DFT results

[HSE06 hybrid DFT] RbErS2 (#166), carriers: holes (remark: without spin-orbit coupling): hole mass in HSE06, in the lightest direction = 0.60 mₑ, hole mass in HSE06, in the heaviest direction = 4.79 mₑ, assured density-of-states mass of the holes in HSE06 = 1.74 mₑ, complexity factor of the holes in HSE06 = 2.9, assured complexity factor of the holes in HSE06 = 2.9, least vertical distance from the holes' band to the next, near its edge, in HSE06 = 0.00 eV